Simulation summary

r2SCAN molecular dynamics gives the recoil ejection of F from the surface of fluorinated α-Al2O3(0001), with 15.3 bridging F per nm² (1.37 nm² slab at 0 K, outermost F with 2 bonds to substrate Al, launched at 9.357 eV along the outward normal, single run) a spin moment inside the atomic spheres of the fluorine at 63.84 fs of 0.49 μB.